m-ZrO₂, Li substituting for Zr (Li(Zr)), C1 geometry, q = -3; RPBE at r2SCAN's lattice; bond length Li-O (the shortest at the defect) 1.960 Å